Computed values

Compound, Case, Theory, Remark, "EB(Ta 4f7/2) (EF = 0, calibrated to one experimental line) [eV]", Ta 4f7/2 core-level shift with respect to the substrate line [eV]
uncovered (110) face of tantalum, "surface Ta atom (bonded to 10 Ta, and to C and F of the adsorbate; 0.1 Å above the adsorbate-free surface's top heavy atom; one of 3 alike) beside reacted hexafluorobutadiene (split into 4 × F (on Ta) and C4F2 (on Ta)), coverage 0.81 per nm²", RPBE ΔSCF on r2SCAN+rVV10 geometries, "its lab check passed, but had no case like this; other products may be lower", 22.25, 0.69